[r²SCAN] tetragonal La-Y-Bi compound LaYBi in I4/mmm, no. 139, substitutional strontium on the lanthanum site, 1 in 10: density of states within about 0.4 eV of the Fermi energy = 0.891 states/eV per atom
[rev-vdW-DF2] WCo2Ni in P4/mmm, Fe substituting for Ni, 1 in 8 (remark: doubtful: the average over energy may be far from the value at the Fermi level itself, and can even change the other way): density of states within about 0.4 eV of the Fermi energy = 0.774 states/eV per atom
[PBEsol] cubic cobalt nickel copper silicide CoNiCuSi in F-43m, no. 216: density of states within about 0.4 eV of the Fermi energy = 0.616 states/eV per atom
[r²SCAN] TaMn2Al in Fm-3m: density of states within about 0.4 eV of the Fermi energy = 0.609 states/eV per atom, spin polarization around the Fermi energy = 5.34 %, maximum site-projected spin moment = 2.906 μB